DFT results

Formula  Space group  System  Method  Result
InGaZnO4  R3m  Sn substituting for Ga, 1 in 4  PET-OMat-S (machine-learned potential)  substitution energy 1.7 eV
CoPdO2 delafossite  -  -  GGA-PBE  volume 11 Å³/atom
WZr2Hf2C5  R-3m  -  GGA-PBE  lattice constant a 3.257 Å; lattice constant c 40.00 Å
Zn3S2Se  P3m1  (11-20) facet, slab thickness = 5.8 Å  GGA-PBEsol  theoretical band gap 2.2 eV